Compound  Symmetry  Theory  Result
ScRuIrSi2  I-4m2  r2SCAN meta-GGA  absorptive part of the interband relative permittivity at 0.5 eV 15; absorptive part of the interband relative permittivity at 0.75 eV 31; absorptive part of the interband relative permittivity at 1 eV 30; absorptive part of the interband relative permittivity at 1.25 eV 9.2; absorptive part of the interband relative permittivity at 1.5 eV 8.9; absorptive part of the interband relative permittivity at 2 eV 16
SrMg11Pd  C2/m  r2SCAN meta-GGA  absorptive part of the interband relative permittivity at 0.5 eV 133; absorptive part of the interband relative permittivity at 0.75 eV 63; absorptive part of the interband relative permittivity at 1 eV 36; absorptive part of the interband relative permittivity at 1.25 eV 27; absorptive part of the interband relative permittivity at 1.5 eV 23; absorptive part of the interband relative permittivity at 2 eV 13
ScZr5Zn4  P4/mmm  r2SCAN meta-GGA  absorptive part of the interband relative permittivity at 3 eV 14; absorptive part of the interband relative permittivity at 5 eV 7.4
Ba2Au4GaSn3  P-4m2  r2SCAN meta-GGA  absorptive part of the interband relative permittivity at 0.5 eV 44; absorptive part of the interband relative permittivity at 0.75 eV 30; absorptive part of the interband relative permittivity at 1 eV 22; absorptive part of the interband relative permittivity at 1.25 eV 21; absorptive part of the interband relative permittivity at 1.5 eV 22; absorptive part of the interband relative permittivity at 2 eV 17
Sc3FeZn2  P4/mmm  r2SCAN meta-GGA  absorptive part of the interband relative permittivity at 0.5 eV 58; absorptive part of the interband relative permittivity at 0.75 eV 22; absorptive part of the interband relative permittivity at 1 eV 14; absorptive part of the interband relative permittivity at 1.25 eV 17; absorptive part of the interband relative permittivity at 1.5 eV 11; absorptive part of the interband relative permittivity at 2 eV 11
Nb2Zn2Al  Cmmm  r2SCAN meta-GGA  absorptive part of the interband relative permittivity at 3 eV 14; absorptive part of the interband relative permittivity at 5 eV 11
Hg2(H2S)(SH)  P1  r2SCAN+rVV10  absorptive part of the interband relative permittivity at 0.5 eV 0.00; absorptive part of the interband relative permittivity at 0.75 eV 0.00; absorptive part of the interband relative permittivity at 1 eV 0.00; absorptive part of the interband relative permittivity at 1.25 eV 0.00; absorptive part of the interband relative permittivity at 1.5 eV 0.00; absorptive part of the interband relative permittivity at 2 eV 1.3
SrPdGe  P2_1/c  r2SCAN meta-GGA  absorptive part of the interband relative permittivity at 3 eV 8.6; absorptive part of the interband relative permittivity at 5 eV 4.9
Mg2Ni3Rh  P6_3/mmc  r2SCAN meta-GGA  absorptive part of the interband relative permittivity at 0.5 eV 79; absorptive part of the interband relative permittivity at 0.75 eV 69; absorptive part of the interband relative permittivity at 1 eV 47; absorptive part of the interband relative permittivity at 1.25 eV 35; absorptive part of the interband relative permittivity at 1.5 eV 25; absorptive part of the interband relative permittivity at 2 eV 22
Ru3Rh  Pmmn  r2SCAN meta-GGA  absorptive part of the interband relative permittivity at 0.5 eV 105; absorptive part of the interband relative permittivity at 0.75 eV 72; absorptive part of the interband relative permittivity at 1 eV 48; absorptive part of the interband relative permittivity at 1.25 eV 49; absorptive part of the interband relative permittivity at 1.5 eV 51; absorptive part of the interband relative permittivity at 2 eV 56
CrMnFe6  R-3m  r2SCAN meta-GGA  absorptive part of the interband relative permittivity at 0.5 eV 72; absorptive part of the interband relative permittivity at 0.75 eV 64; absorptive part of the interband relative permittivity at 1 eV 47; absorptive part of the interband relative permittivity at 1.25 eV 39; absorptive part of the interband relative permittivity at 1.5 eV 32; absorptive part of the interband relative permittivity at 2 eV 32
TiPd8Sb2  Immm  r2SCAN meta-GGA  absorptive part of the interband relative permittivity at 3 eV 15; absorptive part of the interband relative permittivity at 5 eV 6.5
ordered Y2Mg0.5Zn0.5Al  R-3m  r2SCAN meta-GGA  absorptive part of the interband relative permittivity at 3 eV 14; absorptive part of the interband relative permittivity at 5 eV 4.4
TaIrB  Pmma  r2SCAN meta-GGA  absorptive part of the interband relative permittivity at 0.5 eV 52; absorptive part of the interband relative permittivity at 0.75 eV 43; absorptive part of the interband relative permittivity at 1 eV 36; absorptive part of the interband relative permittivity at 1.25 eV 30; absorptive part of the interband relative permittivity at 1.5 eV 23; absorptive part of the interband relative permittivity at 2 eV 24
Sr2PtZn2  C2/m  r2SCAN meta-GGA  absorptive part of the interband relative permittivity at 0.5 eV 85; absorptive part of the interband relative permittivity at 0.75 eV 44; absorptive part of the interband relative permittivity at 1 eV 31; absorptive part of the interband relative permittivity at 1.25 eV 18; absorptive part of the interband relative permittivity at 1.5 eV 13; absorptive part of the interband relative permittivity at 2 eV 10
SrAu6Al  R-3m  r2SCAN meta-GGA  absorptive part of the interband relative permittivity at 3 eV 7.6; absorptive part of the interband relative permittivity at 5 eV 4.6